Within r2SCAN meta-GGA, K2HgPu3O12 [C2/m] is found to have a nearest-neighbour bond length d(Pu–O) of 1.76 Å, a nearest-neighbour bond length d(Hg–O) of 2.26 Å and a nearest-neighbour bond length d(K–O) of 2.63 Å.

IrBrF2 [C2/m] was studied in r²SCAN+rVV10, where its nearest-neighbour bond length d(Ir–F) equals 2.03 Å and its nearest-neighbour bond length d(Ir–Br) equals 2.42 Å.

Within r²SCAN+rVV10, Rb2Li2CaBr6 [C2/m] is found to have a nearest-neighbour bond length d(Li–Br) of 2.37 Å, a nearest-neighbour bond length d(Ca–Br) of 2.86 Å and a nearest-neighbour bond length d(Rb–Br) of 3.40 Å.

C10H4Br2O3 [P2_1/c] was studied in r²SCAN+rVV10, where its nearest-neighbour bond length d(C–H) equals 1.08 Å, its nearest-neighbour bond length d(C–O) equals 1.22 Å, its distance between nearest carbon atoms equals 1.36 Å and its nearest-neighbour bond length d(C–Br) equals 1.88 Å.

Ba3Mn2PuO9 [P-3m1] was studied in r²SCAN+U, where its nearest-neighbour bond length d(Mn–O) equals 1.99 Å, its nearest-neighbour bond length d(Pu–O) equals 2.08 Å and its nearest-neighbour bond length d(Ba–O) equals 2.80 Å.

Na4Co7(PO4)6 [Cm] was studied in r²SCAN+U, where its nearest-neighbour bond length d(P–O) equals 1.51 Å, its nearest-neighbour bond length d(Co–O) equals 1.98 Å and its nearest-neighbour bond length d(Na–O) equals 2.28 Å.

Within r2SCAN meta-GGA, Ra3Y4O9 [R32] is found to have a nearest-neighbour bond length d(Y–O) of 2.21 Å and a nearest-neighbour bond length d(Ra–O) of 2.83 Å.

Within r2SCAN meta-GGA, Ca2Cu3Ga4Al [P-4m2] is found to have a nearest-neighbour bond length d(Cu–Ga) of 2.41 Å, a nearest-neighbour bond length d(Ga–Al) of 2.55 Å and a nearest-neighbour bond length d(Ca–Ga) of 3.14 Å.

K2BaBiH [P4/mmm] was studied in r²SCAN+rVV10, where its nearest-neighbour bond length d(K–H) equals 2.63 Å, its nearest-neighbour bond length d(Ba–H) equals 2.86 Å and its nearest-neighbour bond length d(Ba–Bi) equals 3.72 Å.

CuGaRhO4 [Imma] was studied in r²SCAN+U, where its nearest-neighbour bond length d(Cu–O) equals 1.95 Å, its nearest-neighbour bond length d(Ga–O) equals 1.97 Å and its nearest-neighbour bond length d(Rh–O) equals 2.03 Å.

Mg2NiGa2 [C2/m] was studied in r2SCAN meta-GGA, where its nearest-neighbour bond length d(Ni–Ga) equals 2.34 Å, its nearest-neighbour bond length d(Mg–Ga) equals 2.77 Å and its nearest-neighbour bond length d(Mg–Ni) equals 2.78 Å.

Within r2SCAN meta-GGA, La3Ni13B2 [P6/mmm] is found to have a nearest-neighbour bond length d(Ni–B) of 2.04 Å, a distance between nearest nickel atoms of 2.44 Å and a nearest-neighbour bond length d(La–Ni) of 2.90 Å.

Within r2SCAN meta-GGA, CaY2PdO6 [P2_1/c] is found to have a nearest-neighbour bond length d(Pd–O) of 1.99 Å, a nearest-neighbour bond length d(Ca–O) of 2.22 Å and a nearest-neighbour bond length d(Y–O) of 2.24 Å.

Within r²SCAN+rVV10, Cs2Mg2SnTe4 [C2/m] is found to have a nearest-neighbour bond length d(Mg–Te) of 2.72 Å, a nearest-neighbour bond length d(Sn–Te) of 3.22 Å and a nearest-neighbour bond length d(Cs–Te) of 3.84 Å.

Ca4BiSbI2 [P2/m] was studied in r²SCAN+rVV10, where its nearest-neighbour bond length d(Ca–Sb) equals 3.08 Å, its nearest-neighbour bond length d(Ca–Bi) equals 3.11 Å and its nearest-neighbour bond length d(Ca–I) equals 3.43 Å.

Within r2SCAN meta-GGA, Na3GaS3 [P2_1/c] is found to have a nearest-neighbour bond length d(Ga–S) of 2.22 Å and a nearest-neighbour bond length d(Na–S) of 2.75 Å.

LaNiCuSi2 [I-4m2] was studied in r2SCAN meta-GGA, where its nearest-neighbour bond length d(Cu–Si) equals 2.38 Å, its nearest-neighbour bond length d(Ni–Si) equals 2.38 Å and its nearest-neighbour bond length d(La–Si) equals 3.18 Å.

TbNi4Cd [F-43m] was studied in r2SCAN meta-GGA, where its distance between nearest nickel atoms equals 2.44 Å, its nearest-neighbour bond length d(Ni–Cd) equals 2.89 Å and its nearest-neighbour bond length d(Tb–Ni) equals 2.89 Å.

Sr2MgPd2 [C2/m] was studied in r2SCAN meta-GGA, where its nearest-neighbour bond length d(Mg–Pd) equals 2.72 Å, its distance between nearest palladium atoms equals 2.76 Å and its nearest-neighbour bond length d(Sr–Pd) equals 3.17 Å.

Within r2SCAN meta-GGA, Na3LiCr2S6 [C2/m] is found to have a nearest-neighbour bond length d(Cr–S) of 2.39 Å, a nearest-neighbour bond length d(Li–S) of 2.59 Å and a nearest-neighbour bond length d(Na–S) of 2.71 Å.

Within r2SCAN meta-GGA, Ca4LaGa5 [P4/mmm] is found to have a nearest-neighbour bond length d(Ca–Ga) of 3.15 Å and a nearest-neighbour bond length d(La–Ga) of 3.25 Å.

6H-perovskite Ba3GdRu2O9 was studied in r2SCAN meta-GGA, where its nearest-neighbour bond length d(Ru–O) equals 1.93 Å, its nearest-neighbour bond length d(Gd–O) equals 2.24 Å and its nearest-neighbour bond length d(Ba–O) equals 2.84 Å.

Within r2SCAN meta-GGA, BaEuGa4O8 [Imm2] is found to have a nearest-neighbour bond length d(Ga–O) of 1.85 Å, a nearest-neighbour bond length d(Eu–O) of 2.49 Å and a nearest-neighbour bond length d(Ba–O) of 2.77 Å.

ZrTiAl [P6_3/mmc] was studied in r2SCAN meta-GGA, where its nearest-neighbour bond length d(Ti–Al) equals 2.70 Å and its distance between nearest zirconium atoms equals 2.93 Å.